First-principles data

Crystal  Symmetry  Case  Theory  Formation energy [eV atom⁻¹]
Cu2BI5  P1, No. 1  nonmagnetic calculation  HSE06+D3  -0.12
β-lutetium orthoborate  -  -  PBE0  -3.21